DFT results

Crystal, Symmetry, System, Theory, Result
UP2S6, P4_2/m, at T = 300 K, r2SCAN+rVV10, frequency at which the normalised accumulated lattice thermal conductivity for 100 nm crystallites reaches 50% 35 cm^-1; frequency at which the normalised accumulated lattice thermal conductivity for 100 nm crystallites reaches 90% 131 cm^-1
Ca2InN, Cmcm, -, r²SCAN, median phonon energy weighted by contribution to the resistivity at 77 K 4.5 meV